Computed values

## Y3LuAs2SbBi [Pm]
PBEsol results
V/N: 26.1 Å³/atom

## CCa2Fe2NP2 [Imma, No. 74]
PBEsol results
V/N: 13.5 Å³/atom

## Cl5RbSn2 [Fmmm, No. 69], antimony substituting for tin, 1 in 8
r²SCAN results
unit cell dimension a: 11.79 Å
lattice parameter b: 11.52 Å
c: 14.22 Å
avg. dopant–NN distance (8 neighbors): 3.127 Å
relative change in mean atomic volume: 2.667 %

## Cd5ZnS5Te [P3m1], Hg substituting for Cd (site 3 of 5), 1 in 20
AM05 results
remark: doubtful: it includes the strain energy of another functional's geometry
substitutional energy: 0.90 eV

## Pt2PdSi4 [R-3m], Ir substituting for Pt, 1 in 8
r²SCAN results
substitutional energy: -0.15 eV

## BaBiCaCuO5 [P4mm, No. 99], nitrogen substituting for oxygen (4-fold site), 1 in 20
PBEsol results
remark: doubtful
substitutional energy: 3.93 eV

## NaRhF6 [Fm-3m]
PBEsol+DMFT results
maximum PM-phase persistent d-shell moment: 1.668 μ_B
max. d-shell μ_inst: 2.031 μ_B

## AgCu4In [F-43m], neutral Ag vacancy, 24-atom cell, from the pure elements
r²SCAN results
formation energy: 0.83 eV

## TaCu2Zn3 [P4/mmm]
HSE06 results
density of states within about 0.2 eV of the Fermi energy: 0.279 states/eV per atom

## In3Se4 [R-3m], Na substituting for In (6-fold site), 1 in 12
MS0 results
density of states within about 0.4 eV of the Fermi energy: 0.099 states/eV per atom

## BeCdGe2As4 [I-4], In substituting for Cd, 1 in 5
MACE-MPA-0 (machine-learned potential) results
substitutional energy: 0.07 eV

## Mo4V [C2/m, No. 12]
rMS-RPBEl results
remark: doubtful: it includes the strain energy of another functional's geometry
formation energy per atom: -0.09 eV/atom

## AlCuHfIr(110) surface [F-43m, No. 216], 4.4 Å film
r²SCAN results
work function: 4.04 eV

## chalcopyrite cadmium germanium arsenide, ruthenium substituting for cadmium, 1 in 10
PBEsol results
substitutional energy: 1.32 eV

## AlBaMgPd(11-20) surface [R3m, No. 160], 11.2 Å film
HSE12s results
density of states within about 0.2 eV of the Fermi energy: 0.659 states/eV per atom

## ZnSe [Pmmn], (010) surface, 12.3 Å film
HSE06 results
computed energy gap: 2.71 eV
lab value: bulk ZnSe (phase not stated): band gap 2.7 eV (300 K, direct; zincblende and wurtzite not distinguished)

## HgMg4SeTe4 [I-4, No. 82]
r²SCAN results
hole conductivity effective mass (directional harmonic mean): 0.495 m₀
arithmetic mean of the Voigt and Reuss shear moduli: 14.58 GPa
isotropic Young's modulus in the Voigt–Reuss–Hill (VRH) scheme: 39.03 GPa
elastic stiffness c11: 56.23 GPa
elastic stiffness c12: 30.38 GPa
elastic stiffness c13: 34.63 GPa

## Ge2NbSc2Ti(001) surface [P-4m2, No. 115], 14.6 Å film
HSE06 results
work function: 2.82 eV

## Na2Be5Zn3P6 [Cm]
PBEsol results
mixing enthalpy with respect to R-3m NaBe4P3 and R-3m NaZn4P3: 55.95 meV atom⁻¹

## HfLa2Pt2Zr [C2/c, No. 15], neutral neon in an interstitial position, 24-atom cell
MVS results
density of states within about 0.4 eV of the Fermi energy: 0.807 states/eV per atom

## SnGe3Te4 [R3m], Al substituting for Ge, 1 in 12
LDA results
remark: doubtful: it includes the strain energy of another functional's geometry
substitutional energy: -0.12 eV

## AlGa3In2Zn2 [C2/m, No. 12]
PBEsol results
In–neighbour distance averaged over the 12 closest atoms: 2.975 Å

## Ta2GaC [R3m]
r²SCAN results
density of states within about 0.4 eV of the Fermi energy: 0.299 states/eV per atom

## Al3B2GaP6 [C2, No. 5], germanium substituting for phosphorus (next to 2 Al and 2 B), 1 in 18
LDA results
remark: doubtful: the moment doesn't fit the electron count, so bands are partly filled on this k-mesh
cell spin magnetic moment: 0.850 μ_B
highest spin moment of any atom: 0.298 μ_B